DFT (r2SCAN) predicts that rhombohedral SrMnF6 in R-3m, No. 166 has a formation enthalpy of -3.33 eV/atom. DFT (r2SCAN) predicts that monoclinic Cs3ScO3 in C2/m, No. 12 has a formation enthalpy of -2.18 eV/atom. DFT (r2SCAN) gives YHfSe2F3 in Imm2 a formation enthalpy of -3.02 eV/atom. DFT (r2SCAN) gives rhombohedral MoBe4C3 in R-3m, No. 166 a formation enthalpy of -0.17 eV/atom.